Calculated properties

| Formula | Symmetry | Method | Formation energy [eV/atom] |
|---|---|---|---|
| W3Ge2Si4 | C222 | DFT (PBEsol) | -0.21 |
| Mg2Hg2STe3 | R3m | MACE-MPA-0 (machine-learned potential) | -0.54 |